Computed values

single Cu adatom on a coherently strained Ta bilayer on a substrate of Mo(110) by PBEsol (remark: not checked against measurements; the added element's arrangement is assumed) -> lowest-barrier direction's hop activation energy 0.307 eV
one adsorbed Mo atom on an Cu(100) substrate by RPBE (remark: the same calculation in r2SCAN+rVV10 missed its lab check on barriers) -> lowest-barrier direction's hop activation energy 0.447 eV, exchange-mechanism migration barrier of the adatom at the surface 0.703 eV
one adsorbed Rh atom on an Ni(111) substrate by RPBE (remark: the same calculation in r2SCAN+rVV10 missed its lab check on barriers) -> lowest-barrier direction's hop activation energy 0.046 eV
a single Cr adatom on bare TiN(100) by r2SCAN+rVV10 (remark: this method missed its lab check on barriers; the program warned about an electronic state) -> lowest-barrier direction's hop activation energy 0.272 eV
P monomer on bare InP(110) by PBEsol (remark: the same calculation in r2SCAN+rVV10 missed its lab check on barriers) -> lowest-barrier direction's hop activation energy 0.544 eV, activation energy for surface diffusion by hopping, second-lowest-barrier direction 0.860 eV
isolated Cu_ad on Ru(0001) (biaxial tension, ε = 1.5%) by RPBE (remark: not checked against measurements) -> lowest-barrier direction's hop activation energy 0.108 eV
single adatom of Cu on the Rh(111) substrate capped with one pseudomorphic Ir layer by PBEsol (remark: not checked against measurements; the added element's arrangement is assumed) -> lowest-barrier direction's hop activation energy 0.154 eV
single Cu adatom on a monolayer of Cu adopting the in-plane lattice of Ir(111) by RPBE (remark: not checked against measurements; the added element's arrangement is assumed) -> lowest-barrier direction's hop activation energy 0.091 eV
single Ag adatom on Ag(111) at +3% biaxial strain by RPBE (remark: not checked against measurements) -> lowest-barrier direction's hop activation energy 0.060 eV
isolated Mo adatom on strained Ta(110) (in-plane ε_xx = ε_yy = −1.5%) by PBEsol (remark: not checked against measurements) -> lowest-barrier direction's hop activation energy 0.576 eV
Rh monomer on bare GaAs(110) by PBEsol (remark: the same calculation in r2SCAN+rVV10 missed its lab check on barriers; it lies within the top layers, so is no ordinary adatom) -> lowest-barrier direction's hop activation energy 1.010 eV, activation energy for surface diffusion by hopping, second-lowest-barrier direction 2.138 eV
a single Pt adatom on bare α-Al2O3(0001) by r2SCAN+rVV10 (remark: this method missed its lab check on barriers; the program warned about an electronic state) -> lowest-barrier direction's hop activation energy 0.543 eV
single Cr adatom on a MoS₂ monolayer by rev-vdW-DF2 (remark: the same calculation in r2SCAN+rVV10 missed its lab check on barriers) -> lowest-barrier direction's hop activation energy 0.269 eV
one adsorbed Cu atom on an Hf(0001) substrate by r2SCAN+rVV10 (remark: this method missed its lab check on barriers; the slab's magnetism may be an artefact) -> lowest-barrier direction's hop activation energy 0.110 eV
Mg monomer on bare MgO(100) by rev-vdW-DF2 (remark: the same calculation in r2SCAN+rVV10 missed its lab check on barriers) -> lowest-barrier direction's hop activation energy 0.166 eV
individual Mo adatom on the (2×1) reconstruction of Si(100) with all dimer atoms singly H-terminated by PBEsol (remark: the same calculation in r2SCAN+rVV10 missed its lab check on barriers; the adatom is metastable, as it's lower once it enters or rearranges the surface; it may sink or react before it hops; it lies within the top layers, so is no ordinary adatom; assumes that the spin changes freely along the path) -> lowest-barrier direction's hop activation energy 1.470 eV
single Cl atom adsorbed on the pristine β-Mo₂N(001) surface by rev-vdW-DF2 (remark: the same calculation in r2SCAN+rVV10 missed its lab check on barriers) -> lowest-barrier direction's hop activation energy 0.233 eV, activation energy for surface diffusion by hopping, second-lowest-barrier direction 0.294 eV
Cu monomer on bare InAs(110) by rev-vdW-DF2 (remark: the same calculation in r2SCAN+rVV10 missed its lab check on barriers; the adatom is metastable, as it's lower once it enters or rearranges the surface) -> lowest-barrier direction's hop activation energy 0.209 eV, activation energy for surface diffusion by hopping, second-lowest-barrier direction 0.858 eV
a single Cu adatom on bare α-quartz SiO2(0001), closed by siloxane bridges by PBEsol (remark: the same calculation in r2SCAN+rVV10 missed its lab check on barriers; the search for paths was incomplete) -> lowest-barrier direction's hop activation energy 0.061 eV, activation energy for surface diffusion by hopping, second-lowest-barrier direction 0.061 eV
a single Cu adatom on one layer of pseudomorphic Pd on W(110) by PBEsol (remark: not checked against measurements; the added element's arrangement is assumed) -> lowest-barrier direction's hop activation energy 0.298 eV
Rh monomer on bare NiAl(110) by RPBE (remark: the same calculation in r2SCAN+rVV10 missed its lab check on barriers) -> lowest-barrier direction's hop activation energy 0.433 eV
single Zn atom adsorbed on graphene by rev-vdW-DF2 (remark: the same calculation in r2SCAN+rVV10 missed its lab check on barriers) -> lowest-barrier direction's hop activation energy 0.005 eV
Cu monomer on bare TaC(100) by RPBE (remark: the same calculation in r2SCAN+rVV10 missed its lab check on barriers) -> lowest-barrier direction's hop activation energy 0.111 eV
Mo/Co(0001) (single Mo adatom, 0.25 ML S) by RPBE (remark: not checked against measurements; the added element's arrangement is assumed) -> lowest-barrier direction's hop activation energy 0.721 eV
single W adatom on a WSe₂ monolayer by HSE06//r2SCAN+rVV10 (remark: the same calculation in r2SCAN+rVV10 missed its lab check on barriers; the adatom is metastable, as it's lower once it enters or rearranges the surface) -> lowest-barrier direction's hop activation energy 0.126 eV
one Ir adatom on a bare (001)-oriented surface of the tetragonal W₂N polymorph with the β-Mo₂N crystal structure by RPBE (remark: the same calculation in r2SCAN+rVV10 missed its lab check on barriers; the adatom is metastable, as it's lower once it enters or rearranges the surface; the surface is metastable, as it has a lower form) -> lowest-barrier direction's hop activation energy 1.504 eV, activation energy for surface diffusion by hopping, second-lowest-barrier direction 1.632 eV
a single B adatom on bare θ-TaN(0001), ending in Ta by rev-vdW-DF2 (remark: the same calculation in r2SCAN+rVV10 missed its lab check on barriers) -> lowest-barrier direction's hop activation energy 0.630 eV